Relaxed structures from a DFT study of Ag on Mo's site in free-standing monolayer 2H-MoTe2

They can include metastable forms and reference structures, such as a clean host or a free molecule. Learned potentials proposed many of the starting structures, and made any amorphous part.

A slab (AgMo35Te72, net moment 1 μB), relaxed in r2SCAN+rVV10:
108
Lattice="21.2375 0 0 -10.6187 18.3922 0 0 0 20" pbc="T T F"
Te 1.771 5.196 8.148
Te -7.012 14.26 8.145
Te 7.003 14.26 8.147
Te -5.235 17.336 8.146
Te 3.552 2.044 8.218
Te 7.09 2.034 8.209
Te 10.622 2.046 8.198
Te 14.156 2.044 8.209
Te 17.706 2.038 8.248
Te 0.033 2.198 8.237
Te 5.31 5.118 8.207
Te 8.848 5.109 8.205
Te 12.388 5.11 8.21
Te 15.927 5.112 8.21
Te -1.774 5.181 8.166
Te -3.543 8.184 8.205
Te 0.002 8.199 8.214
Te 3.548 8.189 8.201
Te 7.083 8.173 8.197
Te 10.619 8.177 8.206
Te 14.157 8.172 8.197
Te -5.292 11.223 8.196
Te -1.76 11.24 8.193
Te 1.767 11.24 8.195
Te 5.301 11.225 8.202
Te 8.843 11.237 8.207
Te 12.401 11.237 8.21
Te -3.516 14.292 8.213
Te 0.004 14.295 8.194
Te 3.518 14.29 8.212
Te 10.624 14.299 8.221
Te 5.243 17.337 8.167
Te 8.728 17.265 8.236
Te -1.745 17.363 8.194
Te 1.76 17.368 8.204
Te -8.784 17.336 8.313
Mo 10.621 0.006 9.998
Ag 20.754 0.278 10.033
Mo 5.326 3.075 9.994
Mo 8.861 3.062 9.997
Mo 12.385 3.06 10
Mo 15.915 3.073 10.006
Mo -1.79 3.224 10.012
Mo 1.855 3.252 10
Mo -3.532 6.144 10.002
Mo -0.003 6.145 10.002
Mo 7.08 6.14 9.998
Mo 10.616 6.133 9.998
Mo 14.161 6.138 10.001
Mo 3.524 6.152 9.998
Mo -1.775 9.213 9.999
Mo 1.782 9.212 9.999
Mo 5.317 9.191 9.998
Mo 8.841 9.195 9.998
Mo 12.399 9.19 9.998
Mo 15.923 9.19 9.998
Mo -3.523 12.239 9.996
Mo 3.53 12.243 9.999
Mo 10.618 12.244 9.995
Mo -7.038 12.26 9.995
Mo 0.003 12.258 9.998
Mo 7.054 12.264 9.999
Mo -8.728 15.197 9.987
Mo 8.725 15.162 10.001
Mo -5.302 15.323 9.991
Mo -1.742 15.325 9.996
Mo 1.753 15.322 9.999
Mo 5.293 15.32 10.002
Mo 6.93 18.33 10.012
Mo -6.903 18.358 9.986
Mo -3.514 18.357 9.994
Mo 3.53 18.379 10.002
Te -8.81 17.351 11.641
Te 3.555 2.036 11.768
Te 7.088 2.033 11.781
Te 10.618 2.045 11.799
Te 14.15 2.043 11.796
Te 17.701 2.041 11.773
Te 0.035 2.226 11.798
Te 5.31 5.114 11.786
Te 8.847 5.108 11.79
Te 12.386 5.111 11.79
Te 15.925 5.116 11.796
Te -1.776 5.192 11.844
Te -3.544 8.188 11.795
Te 0.002 8.202 11.786
Te 3.549 8.188 11.796
Te 7.084 8.172 11.799
Te 10.619 8.178 11.79
Te 14.156 8.175 11.8
Te -5.294 11.227 11.797
Te -1.762 11.243 11.802
Te 1.766 11.241 11.802
Te 5.301 11.224 11.795
Te 8.846 11.238 11.788
Te 12.402 11.24 11.782
Te -7.016 14.267 11.836
Te -3.521 14.295 11.775
Te 0.001 14.296 11.801
Te 3.515 14.288 11.788
Te 10.633 14.302 11.767
Te 8.704 17.25 11.8
Te -5.243 17.336 11.834
Te 5.232 17.333 11.843
Te -1.75 17.363 11.797
Te 1.755 17.367 11.794
Te 1.774 5.195 11.854
Te 7.004 14.257 11.855

A slab (AgMo35Te72, net moment 3 μB), relaxed in r2SCAN+rVV10:
108
Lattice="21.2375 0 0 -10.6187 18.3922 0 0 0 20" pbc="T T F"
Te 8.628 17.236 8.039
Te 7.005 14.238 8.134
Te 5.22 17.342 8.139
Te 14.159 2.043 8.21
Te 10.618 2.051 8.224
Te 17.734 2.051 8.228
Te 1.775 5.141 8.247
Te 8.851 5.111 8.236
Te 12.395 5.113 8.22
Te 15.941 5.118 8.222
Te -1.751 5.175 8.203
Te -3.538 8.186 8.224
Te 0.006 8.186 8.249
Te 3.544 8.174 8.235
Te 7.084 8.171 8.224
Te 10.625 8.179 8.221
Te 14.161 8.176 8.21
Te -5.3 11.236 8.225
Te -1.768 11.242 8.217
Te 1.758 11.234 8.215
Te 5.291 11.218 8.206
Te 8.848 11.241 8.21
Te 12.403 11.247 8.22
Te -7.011 14.288 8.196
Te -3.528 14.306 8.248
Te -0.011 14.299 8.215
Te 3.505 14.286 8.203
Te 10.64 14.334 8.232
Te -5.283 17.36 8.246
Te -1.769 17.376 8.235
Te 1.743 17.367 8.205
Te 3.531 2.041 8.339
Te 7.076 2.05 8.262
Te 5.313 5.105 8.263
Te -0.011 2.095 8.381
Te -8.823 17.337 8.382
Mo 8.724 15.237 9.932
Mo 6.951 18.338 9.931
Mo 10.622 0.006 10.019
Mo 8.864 3.068 10.034
Mo 12.395 3.066 10.011
Mo 15.93 3.066 10
Mo -3.523 6.148 10.022
Mo 7.089 6.143 10.035
Mo 10.629 6.137 10.017
Mo 14.167 6.141 10.012
Mo -1.776 9.215 10.024
Mo 1.78 9.212 10.029
Mo 5.316 9.196 10.02
Mo 8.851 9.202 10.011
Mo 12.402 9.2 10.012
Mo 15.922 9.192 10.015
Mo -3.527 12.249 10.024
Mo 3.528 12.248 10.005
Mo 7.05 12.247 9.998
Mo -7.058 12.271 10.022
Mo -0.004 12.26 10.017
Mo 10.62 12.26 10
Mo -1.752 15.329 10.028
Mo 1.752 15.325 10.005
Mo 5.293 15.315 9.969
Mo 3.512 18.376 9.997
Mo 5.331 3.079 10.078
Mo -1.813 3.232 10.063
Mo 1.811 3.208 10.124
Mo 0.001 6.148 10.056
Mo 3.542 6.155 10.051
Mo -8.718 15.204 10.06
Mo -5.297 15.32 10.054
Mo -6.938 18.359 10.122
Mo -3.52 18.383 10.05
Ag 0.477 0.283 10.285
Te 8.836 17.358 11.634
Te 7.115 2.047 11.845
Te 10.641 2.048 11.819
Te 14.167 2.034 11.796
Te 17.7 1.987 11.765
Te 5.33 5.139 11.845
Te 8.868 5.12 11.821
Te 12.401 5.111 11.806
Te 15.932 5.102 11.8
Te -3.549 8.192 11.815
Te 0 8.216 11.823
Te 3.554 8.207 11.831
Te 7.094 8.192 11.82
Te 10.626 8.185 11.805
Te 14.157 8.174 11.814
Te -5.301 11.224 11.813
Te -1.762 11.245 11.826
Te 5.301 11.243 11.809
Te 12.384 11.248 11.801
Te 1.771 11.255 11.818
Te 8.844 11.253 11.796
Te -3.505 14.286 11.822
Te 0.012 14.3 11.817
Te 3.535 14.303 11.783
Te 7.035 14.288 11.799
Te 10.57 14.336 11.759
Te 5.278 17.343 11.793
Te -1.735 17.368 11.83
Te 1.769 17.363 11.809
Te 3.572 2.063 11.885
Te -1.786 5.205 11.894
Te 1.789 5.223 11.905
Te -7.004 14.245 11.897
Te -5.205 17.331 11.904
Te -0.016 2.31 11.961
Te -8.637 17.226 11.95

A slab (AgMo35Te72, charge +1, net moment 4 μB), relaxed in r2SCAN+rVV10:
108
Lattice="21.2375 0 0 -10.6187 18.3922 0 0 0 20" pbc="T T F"
Te 7.02 14.266 8.147
Te 5.246 17.34 8.147
Te 7.092 2.048 8.207
Te 14.152 2.039 8.21
Te 17.694 2.045 8.221
Te 3.551 2.051 8.224
Te 10.622 2.05 8.198
Te -0.017 2.205 8.221
Te 5.319 5.119 8.207
Te 8.854 5.113 8.207
Te 12.391 5.11 8.207
Te 15.926 5.117 8.208
Te -1.772 5.189 8.154
Te 1.778 5.18 8.166
Te -3.547 8.187 8.205
Te 0.002 8.198 8.214
Te 3.548 8.187 8.205
Te 7.086 8.174 8.198
Te 10.621 8.176 8.207
Te 14.155 8.173 8.196
Te -5.302 11.228 8.205
Te -1.764 11.243 8.198
Te 1.767 11.244 8.197
Te 5.302 11.228 8.201
Te 8.841 11.237 8.21
Te 12.394 11.234 8.208
Te -7.011 14.264 8.153
Te -3.519 14.296 8.214
Te 0.002 14.301 8.197
Te 3.528 14.299 8.221
Te 10.617 14.302 8.221
Te -8.719 17.276 8.222
Te -5.244 17.343 8.166
Te -1.755 17.373 8.205
Te 1.755 17.371 8.201
Te 8.762 17.32 8.317
Mo 10.621 0.013 10.001
Ag 0.392 0.227 10.002
Mo 5.328 3.077 10.001
Mo 8.86 3.065 10.001
Mo 12.383 3.063 10.001
Mo 15.918 3.075 10.001
Mo -1.831 3.23 10.001
Mo 1.816 3.207 10.001
Mo -3.527 6.143 10.001
Mo 0 6.139 10.001
Mo 3.538 6.145 10.001
Mo 7.084 6.141 10.001
Mo 10.623 6.134 10.001
Mo 14.16 6.141 10.001
Mo -1.777 9.212 10.001
Mo 1.78 9.212 10.001
Mo 5.321 9.192 10.001
Mo 8.844 9.193 10.001
Mo 12.398 9.193 10.001
Mo 15.917 9.19 10.001
Mo -3.53 12.248 10.001
Mo 3.534 12.243 10.001
Mo 10.621 12.248 10
Mo -7.063 12.267 10.001
Mo 0.001 12.263 10.001
Mo 7.054 12.267 10
Mo -8.737 15.192 10.001
Mo 8.733 15.175 10
Mo -5.304 15.323 10.001
Mo -1.751 15.329 10.001
Mo 1.75 15.332 10.001
Mo 5.322 15.335 10
Mo -6.934 18.362 10.001
Mo -3.529 18.384 10.001
Mo 3.532 18.368 10
Mo 6.891 18.369 10
Te 8.764 17.321 11.682
Te 7.092 2.048 11.795
Te 14.152 2.039 11.791
Te 17.694 2.044 11.78
Te 3.551 2.051 11.779
Te 10.622 2.05 11.804
Te -0.017 2.206 11.781
Te 5.319 5.119 11.795
Te 8.855 5.113 11.795
Te 12.391 5.11 11.795
Te 15.926 5.117 11.794
Te -1.772 5.189 11.848
Te 1.779 5.181 11.836
Te -3.547 8.187 11.797
Te 0.002 8.198 11.788
Te 3.549 8.187 11.797
Te 7.086 8.174 11.804
Te 10.621 8.176 11.795
Te 14.155 8.173 11.806
Te -5.302 11.228 11.797
Te -1.764 11.243 11.804
Te 1.767 11.244 11.805
Te 5.302 11.228 11.8
Te 8.841 11.237 11.791
Te 12.394 11.234 11.794
Te -7.012 14.264 11.849
Te -3.519 14.296 11.788
Te 0.002 14.301 11.805
Te 3.528 14.299 11.78
Te 10.617 14.302 11.779
Te -8.718 17.275 11.781
Te -5.244 17.343 11.837
Te -1.755 17.373 11.797
Te 1.756 17.371 11.8
Te 7.02 14.266 11.853
Te 5.246 17.339 11.853

A slab (AgMo35Te72, charge +1, net moment 2 μB), relaxed in r2SCAN+rVV10:
108
Lattice="21.2375 0 0 -10.6187 18.3922 0 0 0 20" pbc="T T F"
Te -1.772 5.199 8.141
Te -7.002 14.258 8.141
Te 7.015 14.263 8.142
Te 5.241 17.336 8.142
Te 3.551 2.05 8.218
Te 7.093 2.047 8.203
Te 14.154 2.038 8.209
Te 17.699 2.04 8.228
Te 10.623 2.051 8.195
Te -0.023 2.216 8.218
Te 5.32 5.119 8.203
Te 8.856 5.113 8.204
Te 12.393 5.11 8.205
Te 15.928 5.117 8.206
Te 1.779 5.184 8.161
Te -3.547 8.189 8.203
Te 0.003 8.2 8.211
Te 3.549 8.187 8.201
Te 7.087 8.174 8.195
Te 10.622 8.177 8.205
Te 14.155 8.173 8.193
Te -5.3 11.226 8.203
Te -1.763 11.244 8.194
Te 1.767 11.244 8.194
Te 5.302 11.226 8.199
Te 8.842 11.239 8.209
Te 12.396 11.235 8.206
Te -3.516 14.295 8.212
Te 0.003 14.3 8.194
Te 3.527 14.298 8.221
Te 10.616 14.308 8.228
Te -8.712 17.264 8.218
Te -5.24 17.341 8.161
Te -1.754 17.373 8.201
Te 1.755 17.371 8.2
Te 8.772 17.325 8.337
Mo 10.619 0.015 9.999
Ag 0.419 0.241 9.99
Mo 5.328 3.076 9.996
Mo 8.861 3.065 9.998
Mo 12.384 3.062 9.999
Mo 15.916 3.077 9.999
Mo 1.815 3.211 9.994
Mo -1.828 3.256 9.997
Mo -3.523 6.143 9.998
Mo -0.002 6.139 9.997
Mo 3.538 6.144 9.997
Mo 7.084 6.141 9.998
Mo 10.624 6.134 9.999
Mo 14.162 6.142 9.999
Mo -1.777 9.214 9.998
Mo 1.782 9.213 9.998
Mo 5.322 9.189 9.998
Mo 8.844 9.194 9.999
Mo 12.401 9.194 9.999
Mo 15.916 9.189 9.999
Mo -3.528 12.246 9.999
Mo 3.533 12.241 9.999
Mo 10.623 12.245 9.999
Mo -7.06 12.27 9.999
Mo 0.002 12.262 9.999
Mo 7.053 12.268 9.999
Mo -8.713 15.181 9.998
Mo 8.716 15.169 10.002
Mo -5.304 15.321 9.998
Mo -1.749 15.329 9.998
Mo 1.749 15.331 9.999
Mo 5.322 15.334 10
Mo -6.93 18.359 9.995
Mo -3.529 18.383 9.998
Mo 3.533 18.366 9.999
Mo 6.877 18.357 10.001
Te 8.76 17.318 11.677
Te 3.549 2.049 11.772
Te 7.092 2.048 11.791
Te 14.154 2.038 11.79
Te 17.7 2.043 11.77
Te 10.622 2.051 11.802
Te -0.023 2.208 11.769
Te 5.319 5.118 11.791
Te 8.855 5.113 11.792
Te 12.392 5.11 11.792
Te 15.928 5.118 11.791
Te 1.779 5.18 11.832
Te -3.546 8.189 11.794
Te 0.004 8.199 11.784
Te 3.549 8.186 11.795
Te 7.087 8.174 11.802
Te 10.622 8.177 11.792
Te 14.155 8.172 11.805
Te -5.3 11.227 11.794
Te -1.763 11.244 11.803
Te 1.767 11.244 11.803
Te 5.302 11.225 11.798
Te 8.842 11.238 11.79
Te 12.396 11.235 11.792
Te -3.516 14.296 11.784
Te 0.002 14.3 11.803
Te 3.526 14.297 11.778
Te 10.619 14.307 11.771
Te -8.718 17.268 11.77
Te -5.243 17.342 11.833
Te -1.755 17.373 11.795
Te 1.754 17.371 11.798
Te -1.771 5.199 11.854
Te -7.002 14.259 11.855
Te 7.013 14.261 11.859
Te 5.239 17.336 11.859

A slab (AgMo35Te72, charge +1), relaxed in r2SCAN+rVV10:
108
Lattice="21.2375 0 0 -10.6187 18.3922 0 0 0 20" pbc="T T F"
Te 8.523 17.17 8.039
Te 14.183 2.04 8.204
Te 17.757 1.98 8.23
Te 3.692 2.147 8.157
Te 7.155 2.072 8.214
Te 10.659 2.055 8.21
Te -1.718 5.04 8.215
Te 1.831 5.137 8.182
Te 8.899 5.136 8.203
Te 12.425 5.117 8.211
Te 15.963 5.082 8.216
Te 5.372 5.168 8.216
Te -3.535 8.148 8.219
Te -0.001 8.147 8.225
Te 3.546 8.185 8.198
Te 7.106 8.2 8.208
Te 10.646 8.194 8.213
Te 14.172 8.178 8.205
Te -1.799 11.23 8.208
Te 1.733 11.22 8.208
Te 5.272 11.213 8.205
Te 8.851 11.248 8.202
Te -5.339 11.261 8.225
Te 12.38 11.272 8.213
Te 6.973 14.209 8.193
Te -3.576 14.327 8.223
Te -0.042 14.293 8.212
Te 3.469 14.267 8.199
Te -7.125 14.386 8.203
Te 10.578 14.358 8.234
Te 5.191 17.323 8.214
Te -5.29 17.415 8.189
Te -1.77 17.38 8.202
Te 1.729 17.355 8.201
Te 0.21 2.009 8.261
Te -8.831 17.578 8.266
Mo 7.104 0.015 10.006
Mo 10.612 0.004 10.006
Mo 14.094 0 10.006
Mo 3.67 0.185 10.006
Mo -1.662 2.985 10.007
Mo 15.971 3.028 10.006
Mo 1.994 3.134 10.007
Mo 5.398 3.119 10.006
Mo 8.912 3.099 10.006
Mo 12.433 3.071 10.006
Mo -3.498 6.083 10.007
Mo 0.038 6.08 10.008
Mo 10.659 6.147 10.006
Mo 14.193 6.134 10.007
Mo 3.569 6.17 10.007
Mo 7.143 6.17 10.006
Mo -1.778 9.186 10.007
Mo 1.775 9.183 10.007
Mo 5.309 9.189 10.006
Mo 8.871 9.222 10.006
Mo 12.414 9.219 10.006
Mo 15.923 9.193 10.007
Mo -0.035 12.246 10.007
Mo 3.499 12.24 10.006
Mo 7.047 12.208 10.006
Mo -7.116 12.331 10.006
Mo -3.559 12.271 10.007
Mo 10.602 12.288 10.005
Mo -1.792 15.346 10.006
Mo 1.73 15.312 10.006
Mo 5.229 15.264 10.005
Mo 8.694 15.28 10.003
Mo -8.87 15.441 10.005
Mo -5.356 15.383 10.006
Ag 10.279 17.945 9.998
Mo 7.005 18.292 10.004
Te -8.836 17.583 11.742
Te 0.212 2.016 11.762
Te 14.183 2.04 11.808
Te 17.756 1.979 11.782
Te 7.155 2.072 11.798
Te 10.659 2.055 11.802
Te -1.718 5.039 11.8
Te 1.832 5.137 11.832
Te 8.899 5.136 11.809
Te 12.425 5.117 11.802
Te 15.962 5.082 11.797
Te 5.373 5.168 11.796
Te -3.536 8.148 11.795
Te -0.001 8.147 11.79
Te 3.547 8.185 11.815
Te 7.106 8.201 11.804
Te 10.646 8.194 11.799
Te 14.172 8.178 11.808
Te -1.799 11.23 11.806
Te 1.734 11.221 11.805
Te 5.272 11.214 11.807
Te 8.851 11.248 11.809
Te -5.339 11.262 11.789
Te 12.379 11.273 11.799
Te 6.975 14.211 11.816
Te -3.577 14.328 11.79
Te -0.041 14.294 11.801
Te 3.47 14.268 11.812
Te -7.127 14.387 11.809
Te 10.577 14.359 11.774
Te 5.192 17.323 11.796
Te -5.29 17.416 11.822
Te -1.77 17.381 11.81
Te 1.729 17.356 11.811
Te 3.693 2.146 11.855
Te 8.528 17.173 11.961

A slab (AgMo35Te72, charge +1), relaxed in r2SCAN+rVV10:
108
Lattice="21.2375 0 0 -10.6187 18.3922 0 0 0 20" pbc="T T F"
Te 1.777 5.197 8.143
Te -5.228 17.332 8.144
Te 3.521 2.033 8.243
Te 7.079 2.04 8.207
Te 10.613 2.046 8.196
Te 14.136 2.034 8.223
Te 17.646 2.092 8.169
Te -0.056 2.253 8.239
Te 5.307 5.11 8.206
Te 8.846 5.106 8.212
Te 12.383 5.109 8.203
Te 15.918 5.128 8.217
Te -1.773 5.19 8.156
Te -3.546 8.193 8.2
Te 0.001 8.201 8.218
Te 3.548 8.19 8.209
Te 7.079 8.167 8.195
Te 10.617 8.168 8.202
Te 14.154 8.172 8.197
Te -5.296 11.224 8.2
Te -1.758 11.246 8.198
Te 5.303 11.234 8.194
Te 8.831 11.225 8.222
Te 12.4 11.221 8.217
Te 1.772 11.251 8.193
Te 10.636 14.236 8.169
Te -7.009 14.26 8.157
Te -3.516 14.292 8.218
Te 0.011 14.301 8.193
Te 3.556 14.314 8.237
Te 7.059 14.286 8.151
Te -8.697 17.218 8.241
Te -1.751 17.37 8.21
Te 1.761 17.367 8.195
Te 5.28 17.362 8.151
Te 8.925 17.416 8.554
Mo 10.63 0.012 10.001
Mo 17.501 0.094 10
Ag 0.561 0.324 10
Mo 5.316 3.069 10
Mo 8.848 3.053 10.001
Mo 12.364 3.069 10.001
Mo 15.915 3.072 10.001
Mo 19.297 3.223 10.001
Mo 1.782 3.256 10
Mo 0.015 6.132 10
Mo 3.524 6.136 10
Mo 7.068 6.135 10
Mo 10.619 6.13 10.001
Mo 14.145 6.143 10.001
Mo -3.52 6.161 10.001
Mo -1.782 9.215 10
Mo 1.78 9.222 10
Mo 5.326 9.199 10
Mo 8.84 9.173 10
Mo 12.393 9.178 10.001
Mo 15.922 9.192 10.001
Mo -3.529 12.241 10.001
Mo 3.543 12.239 10
Mo 10.619 12.246 10.001
Mo -7.043 12.262 10.001
Mo 0.01 12.267 10
Mo 7.038 12.278 10
Mo 8.833 15.11 10.001
Mo 12.44 15.101 10
Mo -5.3 15.339 10.001
Mo -1.742 15.322 10.001
Mo 1.752 15.34 10
Mo 5.373 15.364 10
Mo -6.908 18.307 10
Mo 3.534 18.347 10.001
Mo -3.542 18.375 10
Te 8.927 17.414 11.444
Te 3.521 2.033 11.757
Te 7.079 2.04 11.794
Te 10.613 2.047 11.806
Te 14.136 2.034 11.78
Te 17.647 2.092 11.832
Te -0.055 2.253 11.76
Te 5.306 5.11 11.793
Te 8.845 5.107 11.789
Te 12.382 5.11 11.799
Te 15.919 5.128 11.784
Te -1.773 5.191 11.845
Te -3.546 8.193 11.802
Te 0.001 8.201 11.782
Te 3.549 8.19 11.79
Te 7.079 8.168 11.805
Te 10.616 8.169 11.799
Te 14.154 8.172 11.805
Te -5.296 11.224 11.802
Te -1.758 11.246 11.803
Te 5.303 11.233 11.805
Te 8.83 11.225 11.779
Te 12.4 11.221 11.784
Te 1.773 11.251 11.807
Te 10.636 14.237 11.832
Te -7.01 14.262 11.845
Te -3.516 14.292 11.783
Te 0.012 14.301 11.807
Te 3.556 14.314 11.763
Te 7.058 14.284 11.849
Te -8.696 17.218 11.762
Te -1.751 17.369 11.791
Te 1.761 17.367 11.807
Te 1.778 5.198 11.856
Te -5.229 17.333 11.857
Te 5.282 17.362 11.85

A slab (AgMo35Te72, charge +1, net moment 6 μB), relaxed in r2SCAN+rVV10:
108
Lattice="21.2375 0 0 -10.6187 18.3922 0 0 0 20" pbc="T T F"
Te 3.529 2.037 8.212
Te 7.081 2.044 8.206
Te 10.62 2.046 8.201
Te 14.158 2.04 8.211
Te 17.71 2.048 8.226
Te -0.015 2.203 8.184
Te 5.31 5.11 8.207
Te 8.848 5.109 8.202
Te 12.389 5.111 8.204
Te 15.931 5.116 8.202
Te -1.78 5.185 8.162
Te 1.773 5.166 8.187
Te -3.541 8.192 8.2
Te 0.005 8.2 8.206
Te 3.544 8.189 8.196
Te 7.081 8.174 8.201
Te 10.621 8.175 8.204
Te 14.157 8.174 8.202
Te -5.294 11.23 8.2
Te -1.761 11.244 8.197
Te 1.771 11.246 8.197
Te 5.307 11.232 8.198
Te 8.846 11.242 8.212
Te 12.395 11.238 8.201
Te -7.019 14.258 8.166
Te -3.514 14.296 8.205
Te 0.007 14.302 8.197
Te 3.532 14.3 8.217
Te 7.035 14.279 8.158
Te 10.629 14.314 8.224
Te -8.713 17.277 8.174
Te -5.257 17.346 8.189
Te 5.262 17.346 8.154
Te 8.756 17.32 8.239
Te -1.755 17.366 8.196
Te 1.761 17.372 8.199
Mo 10.617 0.001 10
Ag 0.127 0.059 10
Mo 5.305 3.062 10
Mo 8.854 3.066 10
Mo 12.384 3.067 10
Mo 15.922 3.079 10
Mo -1.802 3.217 10
Mo 1.804 3.164 10
Mo 7.083 6.135 10
Mo 10.615 6.13 10
Mo 14.163 6.132 10
Mo -3.537 6.157 10
Mo -0.015 6.155 10
Mo 3.545 6.16 10
Mo -5.311 9.196 10
Mo -1.768 9.211 10
Mo 1.781 9.213 10
Mo 5.309 9.195 10
Mo 8.848 9.19 10
Mo 12.392 9.2 10
Mo -7.056 12.247 10
Mo 3.541 12.246 10
Mo -3.525 12.255 10
Mo 0.004 12.264 10
Mo 7.056 12.271 10
Mo 10.628 12.252 10
Mo -8.739 15.23 10
Mo 8.757 15.212 10
Mo -5.291 15.302 10
Mo -1.75 15.326 10
Mo 1.758 15.335 10
Mo 5.316 15.334 10
Mo -6.982 18.37 10
Mo -3.509 18.385 10
Mo 3.537 18.367 10
Mo 6.927 18.367 10
Te 3.53 2.037 11.787
Te 7.081 2.044 11.794
Te 10.62 2.046 11.798
Te 14.158 2.04 11.789
Te 17.71 2.048 11.774
Te -0.015 2.204 11.816
Te 5.31 5.11 11.792
Te 8.848 5.109 11.797
Te 12.389 5.111 11.795
Te 15.93 5.116 11.798
Te -1.78 5.185 11.838
Te 1.773 5.166 11.813
Te -3.541 8.192 11.799
Te 0.005 8.2 11.793
Te 3.544 8.188 11.804
Te 7.081 8.174 11.798
Te 10.621 8.175 11.796
Te 14.157 8.174 11.797
Te -5.294 11.23 11.799
Te -1.761 11.244 11.802
Te 1.771 11.246 11.803
Te 5.307 11.231 11.802
Te 8.846 11.242 11.788
Te 12.395 11.238 11.798
Te -7.019 14.258 11.833
Te -3.514 14.296 11.795
Te 0.007 14.302 11.803
Te 3.532 14.3 11.783
Te 7.035 14.279 11.842
Te 10.629 14.314 11.776
Te -8.713 17.277 11.825
Te -5.257 17.346 11.81
Te 5.261 17.345 11.846
Te 8.756 17.32 11.761
Te -1.755 17.366 11.804
Te 1.761 17.372 11.801

A slab (AgMo35Te72, charge +2, net moment 3 μB), relaxed in HSE06:
108
Lattice="21.0747 0 0 -10.5374 18.2512 0 0 0 20" pbc="T T F"
Te 7.047 2.033 8.213
Te 10.537 2.038 8.2
Te 14.027 2.033 8.213
Te 3.551 2.054 8.205
Te 17.524 2.054 8.205
Te -1.762 5.102 8.165
Te 1.762 5.102 8.165
Te 5.277 5.091 8.217
Te 8.785 5.078 8.208
Te 12.289 5.078 8.208
Te 15.797 5.091 8.218
Te -3.518 8.115 8.206
Te 0 8.099 8.236
Te 3.518 8.115 8.206
Te 7.032 8.114 8.197
Te 10.537 8.118 8.213
Te 14.043 8.114 8.197
Te -5.262 11.139 8.213
Te -1.75 11.144 8.201
Te 1.749 11.144 8.201
Te 5.262 11.139 8.213
Te 8.779 11.153 8.204
Te 12.296 11.153 8.204
Te -6.956 14.151 8.155
Te -3.489 14.182 8.217
Te 0 14.184 8.204
Te 3.488 14.182 8.217
Te 6.956 14.151 8.155
Te 10.537 14.213 8.23
Te -8.583 17.182 8.212
Te -5.186 17.206 8.157
Te -1.735 17.238 8.205
Te 1.734 17.238 8.205
Te 5.185 17.206 8.157
Te 8.583 17.182 8.212
Te 0 2.059 8.337
Mo 3.706 0.02 9.995
Mo 10.537 0.015 9.999
Mo 17.368 0.02 9.995
Mo 8.794 3.047 9.999
Mo 12.28 3.047 9.999
Mo 5.294 3.056 10.001
Mo 15.78 3.056 10.001
Mo 1.857 3.163 10.008
Mo 19.217 3.162 10.008
Mo 0 6.03 10.004
Mo -3.494 6.094 10.002
Mo 3.494 6.094 10.002
Mo 7.035 6.103 10
Mo 10.537 6.088 9.999
Mo 14.039 6.103 10
Mo -1.772 9.13 10.001
Mo 1.772 9.13 10.001
Mo 5.282 9.112 9.999
Mo 8.771 9.136 9.997
Mo 12.304 9.136 9.997
Mo 15.792 9.112 9.999
Mo -7.021 12.181 9.995
Mo -3.5 12.151 9.998
Mo 0 12.157 9.999
Mo 3.499 12.151 9.998
Mo 7.02 12.18 9.995
Mo 10.537 12.16 9.991
Mo -8.646 15.143 9.987
Mo 8.645 15.144 9.986
Mo -5.268 15.205 9.995
Mo -1.739 15.212 9.998
Mo 1.738 15.212 9.998
Mo 5.267 15.205 9.995
Ag 10.537 17.746 9.971
Mo -3.495 18.237 9.998
Mo 3.495 18.237 9.998
Te 0 2.093 11.702
Te 10.537 14.218 11.744
Te 3.555 2.048 11.797
Te 7.048 2.031 11.786
Te 10.537 2.038 11.798
Te 14.026 2.031 11.786
Te 17.519 2.047 11.797
Te -1.765 5.107 11.845
Te 1.765 5.108 11.845
Te 5.279 5.091 11.784
Te 8.786 5.078 11.791
Te 12.288 5.078 11.791
Te 15.795 5.091 11.784
Te -3.52 8.118 11.795
Te 0 8.102 11.768
Te 3.52 8.118 11.795
Te 7.034 8.116 11.8
Te 10.537 8.12 11.782
Te 14.041 8.116 11.8
Te -5.265 11.142 11.782
Te -1.751 11.147 11.798
Te 1.751 11.147 11.798
Te 5.265 11.142 11.782
Te 8.781 11.157 11.785
Te 12.293 11.157 11.786
Te -6.964 14.158 11.83
Te -3.492 14.183 11.777
Te 0 14.185 11.793
Te 3.492 14.183 11.777
Te 6.963 14.158 11.829
Te -8.604 17.191 11.758
Te -5.19 17.204 11.835
Te -1.736 17.237 11.792
Te 1.736 17.237 11.792
Te 5.189 17.204 11.834
Te 8.603 17.191 11.758
